Crystal  Case  Method  Remark  Result
B-substituted wurtzite AlN (8.33% cation-site substitution)  single-domain (0001) epitaxial film, +1% biaxial strain, alloy modeled by one Al₄₄B₄N₄₈ SQS  GGA-PBEsol  not checked against measurements  elastic constant C11 375 GPa; elastic constant C12 126 GPa; elastic constant C13 111 GPa; elastic constant C33 339 GPa; elastic constant C44 120 GPa
AlN (wurtzite), Ca content 8.33% and Hf content 8.33% of cation sites  single-domain (0001) epitaxial film, 0% biaxial strain, alloy modeled by one Al₄₀Ca₄Hf₄N₄₈ SQS  DFT-LDA  not checked against measurements  elastic constant C11 324 GPa; elastic constant C12 143 GPa; elastic constant C13 124 GPa; elastic constant C33 276 GPa; elastic constant C44 97 GPa
La-substituted wurtzite GaN (33.3% cation-site substitution)  single-domain (0001) epitaxial film, +2% biaxial strain, alloy modeled by one Ga₃₂La₁₆N₄₈ SQS  GGA-PBEsol  not checked against measurements  elastic constant C11 161 GPa; elastic constant C12 91 GPa; elastic constant C13 87 GPa; elastic constant C33 150 GPa; elastic constant C44 39 GPa
Be-substituted wurtzite ZnO (25% cation-site substitution)  single-domain (0001) epitaxial film, +3% biaxial strain, alloy modeled by one Zn₃₆Be₁₂O₄₈ SQS  DFT-LDA  not checked against measurements  elastic constant C11 230 GPa; elastic constant C12 113 GPa; elastic constant C13 112 GPa; elastic constant C33 214 GPa; elastic constant C44 57 GPa
Hf₀.₅Zr₀.₅O₂ (polar orthorhombic Pca2₁) doped with Lu on 18.8% of the cation sublattice and charge-balanced by vacancies on 4.69% of O sites  at zero stress, single quasirandom Hf₁₃Zr₁₃Lu₆O₆₁ supercell without domain walls, tensor axes: 1 long axis, 3 along P (P = 0 in fluorite)  GGA-PBEsol  not checked against measurements; the polar phase is strongly distorted  elastic constant C11 342 GPa; elastic constant C22 372 GPa; elastic constant C33 373 GPa; elastic constant C23 131 GPa; elastic constant C13 115 GPa; elastic constant C12 134 GPa
wurtzite Al₀.₆₇Sc₀.₃₃N with 2.08% of the anions replaced by As  no applied stress, one SQS realization with cell contents Al₃₂Sc₁₆N₄₇As, uniformly poled (one domain)  r2SCAN+rVV10  not checked against measurements  elastic constant C11 305 GPa; elastic constant C12 150 GPa; elastic constant C13 127 GPa; elastic constant C33 217 GPa; elastic constant C44 99 GPa
Y-substituted wurtzite Al₀.₇₅Sc₀.₂₅N (8.33% cation-site substitution)  no applied stress, one SQS realization with cell contents Al₃₂Sc₁₂Y₄N₄₈, uniformly poled (one domain)  GGA-PBEsol  not checked against measurements  elastic constant C11 278 GPa; elastic constant C12 146 GPa; elastic constant C13 127 GPa; elastic constant C33 201 GPa; elastic constant C44 90 GPa
ZrO₂ (polar orthorhombic Pca2₁) doped with Mn on 3.12% of the cation sublattice and charge-balanced by vacancies on 1.56% of O sites  at zero stress, single quasirandom Zr₃₁MnO₆₃ supercell without domain walls, tensor axes: 1 long axis, 3 along P (P = 0 in fluorite)  HSE  not checked against measurements  elastic constant C11 338 GPa; elastic constant C22 387 GPa; elastic constant C33 389 GPa; elastic constant C23 128 GPa; elastic constant C13 100 GPa; elastic constant C12 130 GPa
polar orthorhombic Hf₀.₅Zr₀.₅O₂ (space group 29) with a cation-site Ge fraction of 3.12%  at zero stress, single quasirandom Zr₁₆Hf₁₅GeO₆₄ supercell without domain walls, tensor axes: 1 long axis, 3 along P (P = 0 in fluorite)  DFT-LDA  not checked against measurements  elastic constant C11 393 GPa; elastic constant C22 399 GPa; elastic constant C33 389 GPa; elastic constant C23 137 GPa; elastic constant C13 126 GPa; elastic constant C12 158 GPa
wurtzite AlN with Li on 2.08% of the cation sites and Si on 4.17% of the cation sites  stress-free, one quasi-random Al45Si2LiN48 cell, single domain  DFT-LDA  not checked against measurements  elastic constant C11 389 GPa; elastic constant C12 141 GPa; elastic constant C13 111 GPa; elastic constant C33 361 GPa; elastic constant C44 114 GPa
wurtzite GaN with Sc on 25% of the cation sites  (0001) film at +1% biaxial strain, one quasi-random Ga36Sc12N48 cell, single domain  DFT-LDA  not checked against measurements  elastic constant C11 293 GPa; elastic constant C12 137 GPa; elastic constant C13 121 GPa; elastic constant C33 246 GPa; elastic constant C44 83 GPa
Hf₀.₅Zr₀.₅O₂ (polar orthorhombic Pca2₁) doped with Sc on 6.25% of the cation sublattice and charge-balanced by vacancies on 1.56% of O sites  at zero stress, single quasirandom Hf₁₅Zr₁₅Sc₂O₆₃ supercell without domain walls, tensor axes: 1 long axis, 3 along P (P = 0 in fluorite)  DFT-LDA  not checked against measurements  elastic constant C11 400 GPa; elastic constant C22 397 GPa; elastic constant C33 390 GPa; elastic constant C23 137 GPa; elastic constant C13 132 GPa; elastic constant C12 166 GPa
polar orthorhombic (Pca21) HfO₂ with La on 6.25% of the cation sites and Ta on 6.25% of the cation sites  Hf₂₈La₂Ta₂O₆₄ SQS (one configuration), (001) film, in-plane strain -2% biaxial, single domain, long axis labelled 1, polarization axis labelled 3 with its sense taken from the fluorite parent  GGA-PBEsol  not checked against measurements  elastic constant C11 427 GPa; elastic constant C22 398 GPa; elastic constant C33 402 GPa; elastic constant C23 154 GPa; elastic constant C13 145 GPa; elastic constant C12 192 GPa
polar orthorhombic (Pca21) ZrO2 with Gd on 3.12% of the cation sites and F on 1.56% of the anion sites  stress-free, one quasi-random Zr31GdO63F cell, single domain, axis 1 the long one and 3 along the polarization as counted from fluorite  HSE  not checked against measurements  elastic constant C11 343 GPa; elastic constant C22 397 GPa; elastic constant C33 390 GPa; elastic constant C23 130 GPa; elastic constant C13 99 GPa; elastic constant C12 132 GPa
AlN (wurtzite), Mg content 25% and Ta content 12.5% of cation sites  no applied stress, one SQS realization with cell contents Al₃₀Mg₁₂Ta₆N₄₈, uniformly poled (one domain)  r2SCAN+rVV10  not checked against measurements  elastic constant C11 308 GPa; elastic constant C12 130 GPa; elastic constant C13 113 GPa; elastic constant C33 233 GPa; elastic constant C44 95 GPa
GaN (wurtzite), Sr content 12.5% and Ti content 12.5% of cation sites  no applied stress, one SQS realization with cell contents Ga₃₆Sr₆Ti₆N₄₈, uniformly poled (one domain)  DFT-LDA  not checked against measurements  elastic constant C11 263 GPa; elastic constant C12 131 GPa; elastic constant C13 107 GPa; elastic constant C33 279 GPa; elastic constant C44 67 GPa
HfO₂ (polar orthorhombic Pca2₁) doped with Sr on 3.12% of the cation sublattice and charge-balanced by vacancies on 1.56% of O sites  Hf₃₁SrO₆₃ SQS (one configuration), (001) film, in-plane strain -2% biaxial, single domain, long axis labelled 1, polarization axis labelled 3 with its sense taken from the fluorite parent  GGA-PBEsol  not checked against measurements  elastic constant C11 433 GPa; elastic constant C22 377 GPa; elastic constant C33 400 GPa; elastic constant C23 141 GPa; elastic constant C13 140 GPa; elastic constant C12 189 GPa
HfO₂ (polar orthorhombic Pca2₁) doped with In on 6.25% of the cation sublattice and charge-balanced by vacancies on 1.56% of O sites  Hf₃₀In₂O₆₃ SQS (one configuration), (001) film, in-plane strain +2% biaxial, single domain, long axis labelled 1, polarization axis labelled 3 with its sense taken from the fluorite parent  GGA-PBEsol  not checked against measurements  elastic constant C11 259 GPa; elastic constant C22 356 GPa; elastic constant C33 351 GPa; elastic constant C23 111 GPa; elastic constant C13 80 GPa; elastic constant C12 85 GPa
Er-substituted wurtzite GaN (33.3% cation-site substitution)  no applied stress, one SQS realization with cell contents Ga₃₂Er₁₆N₄₈, uniformly poled (one domain)  r2SCAN+rVV10  not checked against measurements  elastic constant C11 245 GPa; elastic constant C12 131 GPa; elastic constant C13 120 GPa; elastic constant C33 221 GPa; elastic constant C44 65 GPa
B-substituted wurtzite GaN (4.17% cation-site substitution)  single-domain (0001) epitaxial film, 0% biaxial strain, alloy modeled by one Ga₄₆B₂N₄₈ SQS  GGA-PBEsol  not checked against measurements  elastic constant C11 353 GPa; elastic constant C12 130 GPa; elastic constant C13 95 GPa; elastic constant C33 392 GPa; elastic constant C44 95 GPa
layer-ordered wurtzite ZnO with Mg on 25% of cation sites, all in every second (0001) cation layer  fully relaxed Zn₃₆Mg₁₂O₄₈ supercell, single-domain  r2SCAN+rVV10  not checked against measurements  elastic constant C11 209 GPa; elastic constant C12 127 GPa; elastic constant C13 112 GPa; elastic constant C33 204 GPa; elastic constant C44 41 GPa
polar orthorhombic HfO₂ (space group 29) with a cation-site Sn fraction of 25%  at zero stress, single quasirandom Hf₂₄Sn₈O₆₄ supercell without domain walls, tensor axes: 1 long axis, 3 along P (P = 0 in fluorite)  DFT-LDA  not checked against measurements  elastic constant C11 309 GPa; elastic constant C22 393 GPa; elastic constant C33 378 GPa; elastic constant C23 124 GPa; elastic constant C13 77 GPa; elastic constant C12 127 GPa
Y-substituted wurtzite Al₀.₇₅Sc₀.₂₅N (16.7% cation-site substitution)  single-domain (0001) epitaxial film, -2% biaxial strain, alloy modeled by one Al₂₈Sc₁₂Y₈N₄₈ SQS  GGA-PBEsol  not checked against measurements  elastic constant C11 258 GPa; elastic constant C12 148 GPa; elastic constant C13 129 GPa; elastic constant C33 206 GPa; elastic constant C44 70 GPa
GaN (wurtzite), Zn content 16.7% and Ti content 16.7% of cation sites  single-domain (0001) epitaxial film, +2% biaxial strain, alloy modeled by one Ga₃₂Zn₈Ti₈N₄₈ SQS  GGA-PBEsol  not checked against measurements  elastic constant C11 273 GPa; elastic constant C12 109 GPa; elastic constant C13 100 GPa; elastic constant C33 263 GPa; elastic constant C44 78 GPa